an O vacancy holding one H in amorphous InGaZnO4 (cooled at 3 K/ps) by HSE (remark: a learned potential made the glass; not checked against measurements; the RPA puts such levels lower in energy; leaves out sites that trap nothing; some of its traps are shallow in r2SCAN, and may ionise in a larger cell) => standard deviation of the (+1/-1) charge transition level over sites 0.27 eV, SD of the (+1/-1) CTL over sites, with any downhill hop taken in both charge states 0.20 eV